First-principles data

[BLYP] tetragonal AlScCu2Se4 (I-42m, no. 121), (001) in-plane biaxial strain of +1.5%, no out-of-plane cell relaxation: E_strained − E_unstrained = 3.907 meV per atom, mean biaxial stress (tension positive) = 1.703 GPa
[MACE-MPA-0 (machine-learned potential)] trigonal GaTaTiC (P-3m1, no. 164), biaxial ε_∥ = -1.5%, (0001) plane (remark: without LO-TO splitting): top zone-centre optical mode = 597 1/cm
[DFT (LDA)] Cd2HgZnTe4 (Pm): polycrystalline shear wave velocity = 1.617 km/s, Debye temperature from elastic constants = 170.3 K
[hybrid DFT (HSE06)] Ni3Sb (P63/mmc): near-Fermi-level density of states (DOS, window half-width ≈ 0.4 eV) = 0.454 states/eV per atom, max. Γ phonon freq. (computed cell) = 257.3 1/cm
[DFT (r2SCAN)] rhombohedral SnPb3O6 (R-3, no. 148): wavenumber of the lowest-lying optical phonon at the Brillouin zone centre (negative if imaginary) = 65.08 1/cm, average ε_∞ = 6.453, n_∞ (orientational average) = 2.540
[DFT (PBEsol)] rhombohedral LaSrAsS (R3m, no. 160): K_0 = 58 GPa
[DFT (PBEsol)] wolframite indium tantalate, uniaxially strained by +1% along [010]: wavenumber of the lowest-lying optical phonon at the Brillouin zone centre (negative if imaginary) = 104.4 1/cm, average ε_∞ = 4.954, n_∞ (orientational average) = 2.226
[r²SCAN+rVV10] tetragonal RuCo2Si2 (I4/mmm, no. 139) (remark: doubtful: it includes the strain energy of another functional's geometry): ΔH_f = -0.1 eV atom⁻¹
[hybrid DFT (HSE06)] hexagonal Au2ScHgSi2 (P-6m2, no. 187): K_0 = 99 GPa
[DFT (r2SCAN)] orthorhombic SnPb2S3 (Immm, no. 71), biaxial ε_∥ = +0.5%, (010) plane: E_strained − E_unstrained = 0.610 meV per atom, mean biaxial stress (tension positive) = 0.741 GPa
[DFT (LDA)] tetragonal Fe2Pb2OS2F2 (I4/mmm, no. 139): near-Fermi-level density of states (DOS, window half-width ≈ 0.2 eV) = 0.579 states/eV per atom, spin polarization around the Fermi energy = -45.69 %, highest spin magnetic moment among all atomic sites = 3.101 Bohr magnetons
[DFT (r2SCAN)] rhombohedral NiPtGe2Si2 (R-3m, no. 166): wavenumber of the lowest-lying optical phonon at the Brillouin zone centre (negative if imaginary) = 57.01 1/cm
[DFT (r2SCAN)] monoclinic Zr3C (C2/m, no. 12): unit cell dimension a = 5.665 angstrom, cell length b = 10.10 angstrom, unit cell dimension c = 3.350 angstrom, mass density = 6.139 g/cc, avg. NN distance r_NN = 2.287 angstrom, mean interatomic distance between zirconium and its 2 nearest neighbouring atoms = 2.288 angstrom
[hybrid DFT (HSE06)] tetragonal Cu2WTi3 (P4/mmm, no. 123): near-Fermi-level density of states (DOS, window half-width ≈ 0.2 eV) = 0.850 states/eV per atom
[DFT (PBEsol)] rhombohedral ordered InP0.75Sb0.25 (R3m, no. 160): elastic modulus C44 = 23.59 GPa, Poisson's ratio (Hill) = 0.300, H_V (empirical estimate) = 4.043 GPa, polycrystalline longitudinal sound velocity = 4.296 km/s, polycrystalline shear wave velocity = 2.296 km/s, Debye temperature from elastic constants = 252.8 K
[RPA@r²SCAN] orthorhombic AuPdTi4 (Cmmm, no. 65): ΔH_f = -0.4 eV atom⁻¹